PBEsol on HSE06 geometries predicts that a complex of a N substitutional on O and a Sr substitutional on Hf in hafnium(IV) oxide (#29) (charge 0, spin 1/2, on the O site with 3 Hf at a mean 2.10 Å, about C1 symmetry, nucleus: Hf with 7 O at 1.99 to 2.66 Å and 1 N at 2.17 Å, 2.17 Å from the atom with the most spin) (remark: the electron may be partly the host's own; the isotropic part lacks core polarization) has a ¹⁷⁷Hf isotropic hyperfine parameter a$_{iso}$ of -14.0 MHz and a ¹⁷⁷Hf anisotropic hyperfine parameter b (A∥ = a + 2b) of 0.95 MHz.
hybrid DFT (HSE06) gives a Pt substitutional on Hf in ordered Hf$_{0.5}$Zr$_{0.5}$O$_2$ (#7) (polar orthorhombic phase, Hf and Zr in alternate (001) planes, charge -1, spin 1/2, about C1 symmetry, nucleus: Hf with 7 O at 2.06 to 2.25 Å, 3.57 Å from the atom with the most spin) (remark: hardly checked against measurements for such a metal; the isotropic part lacks core polarization) a ¹⁷⁷Hf isotropic hyperfine parameter a$_{iso}$ of -1.67 MHz and a ¹⁷⁷Hf anisotropic hyperfine parameter b (A∥ = a + 2b) of 0.31 MHz.
hybrid DFT (HSE06) predicts that a Co substitutional on Hf in hafnium(IV) silicate (#141) (charge 0, spin 5/2, about Cs symmetry, nucleus: Hf with 8 O at 2.08 to 2.28 Å, 3.84 Å from the atom with the most spin) (remark: hardly checked against measurements for such a metal; the isotropic part lacks core polarization) has a ¹⁷⁷Hf isotropic hyperfine parameter a$_{iso}$ of -3.46 MHz and a ¹⁷⁷Hf anisotropic hyperfine parameter b (A∥ = a + 2b) of -0.08 MHz.